Computed values

SiC in P63mc, No. 186, Fe_Si at a 90° Si-core Shockley partial on the (0001) basal plane, 4H polytype, Burgers vector 1/3⟨1-100⟩, line along ⟨11-20⟩, glide plane (0001), core structure: glide set, with the double-period reconstruction, one defect per 12.3 Å of line / DFT-r2SCAN / distance from Fe to its nearest atom (in the bulk, charge -1) 2.00 Å / Löwdin charge of Fe (in the bulk, charge -1) 1.37 e / Hirshfeld moment of Fe (in the bulk, charge -1) 3.66 μB